Calculated properties

* amorphous InGaZnO4 cooled from the melt at 270 K/ps, metal atom (of those within 4 Å) whose 1s level changes most at an O vacancy (charge +2): HSE06 ΔSCF on r2SCAN geometries (remark: not checked against measurements; a learned potential made the glass; some sites aren't minima in HSE06; some sites include a lasting rearrangement of the glass) scatter (1σ) of the core-level In 3d binding-energy shift (over 13 sites where that is In) 0.28 eV